| crystal | space group | case | theory | distance from the Cd atom to its nearest neighbour, O (charge +2) [Å] | displacement of the Cd atom from the lattice site (charge +2) [Å] | distance from the Cd atom to its nearest neighbour, O (charge +1) [Å] | displacement of the Cd atom from the lattice site (charge +1) [Å] | distance from the Cd atom to its nearest neighbour, O (charge -1) [Å] | displacement of the Cd atom from the lattice site (charge -1) [Å] |
|---|---|---|---|---|---|---|---|---|---|
| ordered Hf0.5Zr0.5O2 | Cmmm, #65 | cadmium replacing hafnium | DD-RSH-CAM | 2.11 | 0.24 | 2.09 | 0.46 | 2.21 | 0.12 |